Calculations on monoclinic Rb2KSbCl6 (P21/c, no. 14) with r²SCAN+rVV10 yield a mean Rb Bader volume of 28.8 Å^3, a mean K Bader volume of 20.5 Å^3, a mean Sb Bader volume of 18.3 Å^3 and a mean Cl Bader volume of 36.2 Å^3.

Calculations on rhombohedral Ba3In(BO3)3 (R-3, no. 148) with r2SCAN meta-GGA yield a shear modulus of elasticity of 41.0 GPa, an E of 106 GPa, a Poisson's ratio ν of 0.30, a density of 5.27 g cm⁻³, a bulk modulus (K) of 85.3 GPa and an A^U of 0.41.

Calculations on monoclinic Ca2Sb2S5 (P21/c, no. 14) with r²SCAN + spin-orbit coupling yield a r2SCAN band gap with spin-orbit coupling of 1.72 eV.

Calculations on MnRh5Pt6 (Immm) with r2SCAN meta-GGA yield a d_NN(Rh–Rh) of 2.71 angstrom, a nearest-neighbour Rh–Pt distance of 2.72 angstrom and a nearest-neighbour Mn–Pt distance of 2.73 angstrom.

With r2SCAN meta-GGA, we obtain for Th7Pb (Fm-3m) a density of states at the Fermi level of 1.42 per eV per atom.

Calculations on monoclinic La6SbP3S2 (C2/m, no. 12) with r²SCAN+rVV10 yield a V_zz(Sb) of 1.60 ×10²¹ V/m², an asymmetry parameter of the electric field gradient at Sb of 0.95, an absolute value of eQV_zz/h at the antimony nucleus of 21.0 MHz, a highest zero-field quadrupole resonance frequency of the Sb nuclei of 5.61 MHz, a V_zz(S) of 0.41 ×10²¹ V/m² and an asymmetry parameter of the electric field gradient at S of 0.94.

With r²SCAN shifted to the HSE06 gap, we obtain for NaLiLa2Ti4O12 (P1) a refractive index n at 48° from [010] (λ = 589 nm) of 2.24, a principal index of refraction at λ = 589 nm with vibration direction 27° from c of 2.28 and a refractive index n at 45° from [010] (λ = 589 nm) of 2.32.

With r²SCAN+rVV10, we obtain for monoclinic SeI2Br6 (C2/c, no. 15) a heat of formation of -0.05 eV per atom.

With r2SCAN meta-GGA, we obtain for ZrRu2IrB (P4/mmm) an imaginary part of the interband dielectric function at 3 eV of 36 and an imaginary part of the interband dielectric function at 5 eV of 12.

With r²SCAN+rVV10, we obtain for orthorhombic SiSe2 (Ibam, no. 72) a band gap pressure coefficient of -241 meV/GPa, a theoretical volume deformation potential of the band gap a_V of 2.86 eV, a theoretical direct-gap volume deformation potential a_V of 1.55 eV and a bulk modulus (K) of 11.9 GPa.

Calculations on hexagonal NiGaCm3S7 (P63, no. 173) with r2SCAN meta-GGA yield a ⟨q_Bader⟩(Ni) of 0.82 e, a ⟨q_Bader⟩(Ga) of 1.32 e, a mean net Bader charge per curium atom of 1.89 e and a ⟨q_Bader⟩(S) of -1.11 e.

Calculations on tetragonal La2SeF4 (P42/mnm, no. 136) with r2SCAN meta-GGA yield a 5d orbital population per La atom (occupied states) of 1.1, a centroid of the occupied La 5d PDOS (E_VBM = 0) of -3.56 eV, a 4f orbital population per La atom (occupied states) of 0.2, a centroid of the occupied La 4f PDOS (E_VBM = 0) of -2.75 eV, a 4p orbital population per Se atom (occupied states) of 4.6 and a centroid of the occupied Se 4p PDOS (E_VBM = 0) of -0.87 eV.

Calculations on tetragonal ordered Ba0.5Sr0.5GaAl (P4mm, no. 99) with r2SCAN meta-GGA yield a density of states at the Fermi level of 0.16 per eV per atom.

Calculations on orthorhombic U3Co2Ge7 (Cmmm, no. 65) with r2SCAN meta-GGA yield a V_zz(Co) of -1.37 ×10²¹ V/m², an asymmetry parameter of the electric field gradient at Co of 0.97, an absolute value of eQV_zz/h at the cobalt nucleus of 13.9 MHz and a highest zero-field quadrupole resonance frequency of the Co nuclei of 2.68 MHz.

Calculations on hexagonal LaZrPd4Al2 (P-6m2, no. 187) with r2SCAN meta-GGA yield a ⟨q_Bader⟩(La) of 1.53 e, a ⟨q_Bader⟩(Zr) of 1.73 e, a ⟨q_Bader⟩(Pd) of -1.54 e and a ⟨q_Bader⟩(Al) of 1.45 e.

Calculations on monoclinic C4H8Br2N4 (P21/c, no. 14) with r²SCAN+rVV10 yield a m_e*[010] of 1.8 m₀, an electron effective mass at 20° from c* of 19 m₀ and a conduction-band effective mass at 20° from the a axis of 35 m₀.

Calculations on tetragonal Zr5Al11 (P4mm, no. 99) with r2SCAN meta-GGA yield an absorption cross section per unit volume of a small sphere in water from 400 to 700 nm of 11 μm²/μm³ and an absorption cross section per unit volume of a small sphere in water from 700 to 1350 nm of 4.4 μm²/μm³.

With r2SCAN meta-GGA, we obtain for monoclinic YPd8In2 (C2/m, no. 12) a real part of the dielectric function at 633 nm of -4.7 and an imaginary permittivity ε″ at 633 nm of 18.

With r²SCAN+U, we obtain for monoclinic PbCuOsO5 (C2/c, no. 15) a mean Pb Bader volume of 21.1 Å^3, a mean Cu Bader volume of 12.4 Å^3, a mean Os Bader volume of 9.9 Å^3 and a mean O Bader volume of 13.0 Å^3.

With r2SCAN meta-GGA, we obtain for trigonal ThAm2O6 (P-3m1, no. 164) a V_zz(Th) of 8.04 ×10²¹ V/m², an asymmetry parameter of the electric field gradient at Th of 0.00, an absolute value of eQV_zz/h at the thorium nucleus of 604 MHz and a highest zero-field quadrupole resonance frequency of the Th nuclei of 181 MHz.

With r²SCAN+rVV10 shifted to the HSE06 gap, we obtain for Cu3PdBr8 (C2/m) a RI (long-wavelength limit) of 2.36, an optical permittivity ε_opt of 5.56, a real refractive index (589 nm) of 2.96, a birefringence in the long-wavelength limit of 0.819, a birefringence at 589 nm of 1.576 and a direct absorption onset at α = 1 μm⁻¹ of 2.12 eV.

Calculations on monoclinic La4GePTe2 (P2/m, no. 10) with r²SCAN+rVV10 yield an elastic stiffness C11 of 110 GPa, an elastic stiffness C12 of 33.3 GPa, an elastic stiffness C13 of 47.1 GPa, an elastic stiffness C22 of 111 GPa, an elastic stiffness C23 of 47.2 GPa and an elastic stiffness C33 of 96.4 GPa.

With r2SCAN meta-GGA, we obtain for monoclinic SrGeN2 (C2/c, no. 15) a nearest-neighbour Ge–N distance of 1.87 angstrom and a nearest-neighbour Sr–N distance of 2.56 angstrom.

Calculations on monoclinic K2SmYO4 (P2/m, no. 10) with HSE06 hybrid DFT (remark: 4f levels left out) yield a theoretical energy band gap of 5.38 eV.

With r2SCAN meta-GGA, we obtain for tetragonal Hf5Rh4Pd (P4/mmm, no. 123) a real part of the dielectric function at 633 nm of -7.8 and an imaginary permittivity ε″ at 633 nm of 7.8.

Calculations on Rb2AmO4 (I4/mmm) with r2SCAN meta-GGA yield an electron effective mass m* of 4.20 m₀.

Calculations on Ag3Mg2RuO6 (C2/m) with r2SCAN meta-GGA yield a ⟨q_Bader⟩(Ag) of 0.62 e, a ⟨q_Bader⟩(Mg) of 1.75 e, a ⟨q_Bader⟩(Ru) of 2.08 e and a ⟨q_Bader⟩(O) of -1.24 e.

Calculations on Ba2CuSnS5 (Cmc21) with r²SCAN+rVV10 yield a resistivity–mean free path product along the worst axis of 283 ×10⁻¹⁶ Ω m².

With r2SCAN meta-GGA, we obtain for tetragonal CrAg8 (I4/mmm, no. 139) an imaginary part of the interband dielectric function at 3 eV of 2.6 and an imaginary part of the interband dielectric function at 5 eV of 4.6.

Calculations on orthorhombic Y3RhPt2In2Sn (Amm2, no. 38) with r2SCAN meta-GGA yield a V_zz(Rh) of 6.96 ×10²¹ V/m², an asymmetry parameter of the electric field gradient at Rh of 0.01, a V_zz(In) of 2.81 ×10²¹ V/m², an asymmetry parameter of the electric field gradient at In of 0.96, an absolute value of eQV_zz/h at the indium nucleus of 52.5 MHz and a highest zero-field quadrupole resonance frequency of the In nuclei of 8.06 MHz.

With r2SCAN meta-GGA, we obtain for WRhIr (P21/m) a mean W Bader volume of 13.2 Å^3, a mean Rh Bader volume of 14.1 Å^3 and a mean Ir Bader volume of 16.1 Å^3.

With r2SCAN meta-GGA, we obtain for monoclinic Hf2Ta2C3 (C2/m, no. 12) a 5d orbital population per Hf atom (occupied states) of 2.9, a 5d orbital population per Ta atom (occupied states) of 3.7, a 2p orbital population per C atom (occupied states) of 3.3 and an occupied C 2p band centre relative to E_F of -4.45 eV.